Computed values

With DFT-PBE, we obtain for orthorhombic In4Au (#68) a DOS near EF (about ±0.2 eV) of 0.398 states/eV per atom.
Calculations on a (100)-oriented gamma′-AlCu3 surface (4.2 Å slab) with PBEsol+D3(BJ) yield a DOS near EF (about ±0.2 eV) of 0.460 states/eV per atom.
When NiCoFe (Fm-3m) is measured, the shear modulus is 60 GPa (polycrystal). When NiCoFe (fcc, Fm-3m) is measured, the Young's modulus is 162.3 GPa (tensile test). Calculations on trigonal NiCoFe (#156) with DFT-PBEsol yield a DOS near EF (about ±0.2 eV) of 1.271 states/eV per atom, a mean Fermi speed of 2.414 10⁵ m/s, a degree of spin polarisation around EF of -60.35 %, a modulus of rigidity (Hill average) of 61.47 GPa, a VRH-averaged elastic modulus E of 167.1 GPa and a C11 of 307.5 GPa.
With DFT-PBE, we obtain for a (11-20)-oriented hexagonal FeNi surface (#187) (6.2 Å slab) a DOS near EF (about ±0.2 eV) of 1.010 states/eV per atom and a largest local magnetic moment (spin contribution) of 3.075 μB.
With PW91+SOC, we obtain for bcc Au (remark: doubtful) a DOS near EF (about ±0.2 eV) of 0.288 states/eV per atom.
With DFT (r2SCAN), we obtain for the (11-20) surface of ThPb (R-3m) (3.5 Å film) a DOS near EF (about ±0.2 eV) of 0.620 states/eV per atom.
With DFT-PBE, we obtain for the (010) surface of CoFe (Cmmm) (10.0 Å film) a DOS near EF (about ±0.2 eV) of 0.981 states/eV per atom, a degree of spin polarisation around EF of -66.45 % and a largest local magnetic moment (spin contribution) of 2.709 μB.
With DFT-PBEsol, we obtain for a (001)-oriented cubic ThSb surface (#225) (9.4 Å slab) a DOS near EF (about ±0.2 eV) of 0.612 states/eV per atom.
Calculations on CsCl-type PbLi with PBE+SOC yield a DOS near EF (about ±0.2 eV) of 0.363 states/eV per atom and a mean Fermi speed of 10.98 10⁵ m/s.
With RPBE, we obtain for the (001) surface of rock-salt HfN (Fm-3m) (20.4 Å film) a DOS near EF (about ±0.2 eV) of 0.329 states/eV per atom.
Calculations on a (100)-oriented monoclinic WNbGe2Si2 surface (#12) (12.2 Å slab) with DFT-PBEsol yield a DOS near EF (about ±0.2 eV) of 0.572 states/eV per atom.
With DFT (r2SCAN), we obtain for a (100)-oriented tetragonal NiIrLaAs2 surface (#129) (6.5 Å slab) a DOS near EF (about ±0.2 eV) of 0.636 states/eV per atom.
With DFT (r2SCAN), we obtain for the (0001) surface of Ir3Pt (P63/mmc) (9.0 Å film) (remark: doubtful) a DOS near EF (about ±0.2 eV) of 1.578 states/eV per atom.
With DFT-PBE, we obtain for the (001) surface of MnP-type PtGe (Pnma) (9.3 Å film) a DOS near EF (about ±0.2 eV) of 0.462 states/eV per atom.
With DFT-PBE, we obtain for a (110)-oriented CsCl-type RuSc surface (13.6 Å slab) a DOS near EF (about ±0.2 eV) of 0.867 states/eV per atom.
Calculations on L10 AuPd with DFT (r2SCAN) (remark: doubtful) yield a DOS near EF (about ±0.2 eV) of 0.550 states/eV per atom.
Calculations on a (001)-oriented orthorhombic TaB surface (#63) (4.7 Å slab) with DFT (r2SCAN) yield a DOS near EF (about ±0.2 eV) of 0.333 states/eV per atom.
Calculations on a (100)-oriented tetragonal MoWC surface (#119) (6.5 Å slab) with DFT-PBE yield a DOS near EF (about ±0.2 eV) of 0.610 states/eV per atom.
Calculations on a (010)-oriented FeB-type NiY surface (#62) (6.1 Å slab) with DFT-PBEsol yield a DOS near EF (about ±0.2 eV) of 0.671 states/eV per atom.
Calculations on a (10-10) film of NbN (about 8 Å thick) with DFT-PBE yield a DOS near EF (about ±0.2 eV) of 0.468 states/eV per atom.
With DFT-PBE, we obtain for a (11-20)-oriented hexagonal Pb3Mg surface (#187) (3.5 Å slab) (remark: doubtful) a DOS near EF (about ±0.2 eV) of 0.663 states/eV per atom.
With PBE+D3(BJ), we obtain for a (100)-oriented tetragonal AlNaSi surface (#129) (16.4 Å slab) a DOS near EF (about ±0.2 eV) of 0.088 states/eV per atom.
With optB88-vdW, we obtain for a two-dimensional structure of monoclinic ReMoS2Se2 (#8) (1L nanosheet) a DOS near EF (about ±0.2 eV) of 0.481 states/eV per atom.
Calculations on a (10-10)-oriented hexagonal FeSe surface (#186) (10.1 Å slab) with DFT-PBE (remark: not the ground state) yield a DOS near EF (about ±0.2 eV) of 0.691 states/eV per atom, a degree of spin polarisation around EF of 5.16 % and a largest local magnetic moment (spin contribution) of 2.398 μB.
With DFT-PBE, we obtain for a (11-20)-oriented trigonal WSiC2 surface (#156) (7.7 Å slab) a DOS near EF (about ±0.2 eV) of 0.357 states/eV per atom.
With DFT-PBEsol, we obtain for a (100)-oriented orthorhombic NiPtSi2 surface (#31) (14.0 Å slab) a DOS near EF (about ±0.2 eV) of 0.349 states/eV per atom.
With DFT-PBEsol, we obtain for a (100)-oriented tetragonal MnRbSb surface (#129) (4.6 Å slab) (remark: not the ground state) a DOS near EF (about ±0.2 eV) of 0.582 states/eV per atom, a degree of spin polarisation around EF of 1.68 % and a largest local magnetic moment (spin contribution) of 3.493 μB.
With DFT (r2SCAN), we obtain for monoclinic Mo3W2Nb (#12) a DOS near EF (about ±0.2 eV) of 0.452 states/eV per atom.
Calculations on tetragonal Cu2LaSi2 (#139) with DFT-PBEsol yield a DOS near EF (about ±0.2 eV) of 0.287 states/eV per atom.
With DFT (LDA), we obtain for a sheet of SnMoS4 (Cm) (2 layers) a DOS near EF (about ±0.2 eV) of 0.325 states/eV per atom.
Calculations on a slab cut parallel to the (111) plane of Ga2Au (~14 Å thick, outermost Ga replaced by In) with DFT-PBEsol yield a DOS near EF (about ±0.2 eV) of 0.401 states/eV per atom.
With DFT (LDA), we obtain for a (111)-oriented L12 FePd3 surface (11.2 Å slab) a DOS near EF (about ±0.2 eV) of 0.998 states/eV per atom, a degree of spin polarisation around EF of -47.19 % and a largest local magnetic moment (spin contribution) of 3.299 μB.